DFT results

HfSeTe, sheet, +3% biaxial strain in its plane; HSE06 (remark: doubtful); VBM depth below vacuum 5.15 eV
FeMn2CSn (P4/mmm, No. 123), ε_[100] = +3%, uniaxial; PBE; average DOS within approximately ±0.2 eV of the Fermi level 0.869 states/eV per atom; spin polarisation near the Fermi level -18.94 %; highest spin magnetic moment among all atomic sites 1.752 μ_B; E(ε) − E(0) 8.086 meV atom⁻¹; uniaxial normal stress (compression negative) 7.212 GPa
ordered Al0.25Ga0.75P (P-43m, No. 215), biaxial ε_∥ = +1.5%, (001) plane; PBEsol; E(ε) − E(0) 3.612 meV atom⁻¹; average of the two in-plane principal stresses (tension taken as positive) 1.974 GPa
YSc4N5 (Immm, No. 71); PET-OMAD-S (machine-learned potential); ΔH_f -2.02 eV atom⁻¹